Computed values

* Zn-Mn-Sn compound ZnMnSn in P4/nmm, tetragonal: PET-OMat-S (machine-learned potential) (remark: not the ground state) bulk modulus 64 GPa
* Mg₂Cd₂Te₃S in Cm, monoclinic: HSE06 hybrid DFT bulk modulus 42 GPa